First-principles data

the first transition state in the aqueous cleavage of the Y-O bond of YCl2(H2O)-OY(OH)2(H2O) (a cluster model of Y2O3) by HCl, 3 further explicit waters, etchant at 1 mol/L, its parts already together, a path on which the metal first binds the new group; at this point: Y-Cl forms; ωB97M-V/SMD//B3LYP-D4; Wiberg bond index (WBI) for the Y-O bond to the departing group 0.44; intrinsic atomic orbital (IAO) charge on the Y center 1.23 e; IAO charge on the leaving O -0.82 e; Wiberg bond order (WBO) of the forming yttrium–chlorine bond 0.14